DFT (PBEsol) predicts that indium as a solute on the (111) face of copper (space group Fm-3m, cubic) (unreconstructed (557) slab with close-packed, square-faceted steps and 12.4 Å terraces, In incorporated into the step edge on Cu lattice sites at 7.6 Å intervals) (remark: converged only to about 0.04 eV) has a change in the work function from the clean surface's of -0.02 eV.
DFT (PBEsol) predicts that the solute Au on the (0001) surface of Ru (space group P63/mmc) (unreconstructed, with the B step (close-packed, with a triangular microfacet), on the vicinal (01-19) surface with terraces 10.5 Å wide on average, between A and B steps in turn, one Au per 8.1 Å of step, with Au in place of a top-layer Ru atom at the step's foot) (remark: converged only to about 0.04 eV) has a change in the work function from the clean surface's of 0.01 eV.